Calculated properties

Within LDA, a sheet of TaSn2PtSe8 in Pm (2 layers) is found to have a density of electronic states g(E) within roughly 0.2 eV on either side of the Fermi level of 0.238 states/eV per atom.
A neutral Ge-on-Pt antisite (site 3 of 3) in Pt5NiGe3 in Cm (27-atom cell, from the pure elements) was studied in PBEsol, where its formation energy E_f equals 1.81 eV.
The neutral B_{i} defect in La2GaSb4 in P-4m2, No. 115 (supercell size: 28 atoms) was studied in r2SCAN, where its density of electronic states g(E) within roughly 0.4 eV on either side of the Fermi level equals 0.365 states/eV per atom.
GaAlSb2 in I-42d, No. 122 was studied in r²SCAN+D4, where its directional harmonic mean hole mass ⟨1/mh*⟩⁻¹ equals 0.138 m0.
A neutral C interstitial in PtAu2 in P-3m1 (27-atom cell, Pt-rich) was studied in PBEsol, where its formation energy E_f equals 2.60 eV.
Within MACE-MPA-0 (machine-learned potential), the neutral v_{Be} defect (12-fold site) in Be12Nb in I4/mmm, No. 139 (Nb-rich limit, 52-atom supercell) is found to have a formation energy E_f of 1.44 eV.
Within HSE06, the (11-20) face of GdCd2 in P6/mmm, No. 191 (7.4 Å thick) is found to have a calculated Eg of 0.00 eV.
The (100) surface of RbK2NbO4 in I-42m (11.8 Å film) was studied in HSE06, where its EA equals 1.52 eV.